{"compound": "amorphous SiO2 surface with an OH density of 4.1 nm⁻²", "system": "reaction O-H* + Si(OEt)4 → O-Si(OEt)3* + EtOH (first ligand exchange), 1.45 nm² supercell", "method": "r2SCAN+rVV10", "remark": "one patch of a glass that a learned potential made", "R(H-O) in the transition-state geometry, new bond [angstrom]": 1.15, "R(Si-O) in the transition-state geometry, new bond [angstrom]": 2.05, "transition-state interatomic distance of the O–H bond broken in the reaction [angstrom]": 1.25, "transition-state interatomic distance of the Si–O bond broken in the reaction [angstrom]": 1.75, "lower bound on the size of the imaginary frequency along the reaction coordinate at the TS [cm⁻¹]": 801}